DFT results

We ran transition-state theory on r²SCAN+rVV10 on the reaction MoOF4 → MoOF3* + F* at a full inhibitor layer of acetic acid (bound by AcOH + OH* → C2H3O2* + H2O; 3.4 per nm²), less one molecule per cell, on a-SiO2 with an OH site density of 4.1 sites/nm² (surface cell area 1.45 nm², p = 10 Pa) (remark: not checked against measurements; one patch of a glass that a learned potential made; the product can fall back, so it assumes a further step that takes 1 s; the slab has a lower form; with estimated vibrations) and found that its log₁₀ of the net reaction rate per surface site (s⁻¹) at 250 °C, side reactions ignored is -15.1, its log₁₀ of the net reaction rate per surface site (s⁻¹) at 400 °C, side reactions ignored is -14.8 and its log₁₀ of the net reaction rate per surface site (s⁻¹) at 550 °C, side reactions ignored is -14.7.

We ran transition-state theory on optB88-vdW//r²SCAN+rVV10 on the reaction Ru(EtCp)2 → C14H17Ru* + H* (by C-H scission; Ru(EtCp)2 = bis(ethylcyclopentadienyl)ruthenium) at a full inhibitor layer of (dimethylamino)trimethylsilane (bound by SiMe3(NMe2) → SiC5H14N* + ½ H2; 1.9 per nm²), less one molecule per cell, on bare Ru(0001) (1.57 nm² cell, gas at 10 Pa) (remark: not checked against measurements; an unconfirmed saddle; assumes that the H is carried off; with estimated vibrations) and found that its log₁₀ of the net reaction rate per surface site (s⁻¹) at 150 °C, side reactions ignored is 4.2, its log₁₀ of the net reaction rate per surface site (s⁻¹) at 250 °C, side reactions ignored is 4.1 and its log₁₀ of the net reaction rate per surface site (s⁻¹) at 350 °C, side reactions ignored is 4.1.

We ran transition-state theory on optB88-vdW//r²SCAN+rVV10 on the reaction Mo(CO)6 → Mo(CO)5* + CO at a full inhibitor layer of hexafluoroacetylacetone (enol) (bound by Hhfac + NH2* → C5HO2F6* + NH3; 1.7 per nm²), less one molecule per cell, on a-Si3N4 with 4.3 NH2/nm² and 4.3 NH/nm² (surface cell area 1.16 nm², p = 10 Pa) (remark: not checked against measurements; its edge-sharing tetrahedra may be unusually reactive; one patch of a glass that a learned potential made; the slab has a lower form; with estimated vibrations) and found that its log₁₀ of the net reaction rate per surface site (s⁻¹) at 150 °C, side reactions ignored is -9.6, its log₁₀ of the net reaction rate per surface site (s⁻¹) at 250 °C, side reactions ignored is -7.8 and its log₁₀ of the net reaction rate per surface site (s⁻¹) at 350 °C, side reactions ignored is -6.6.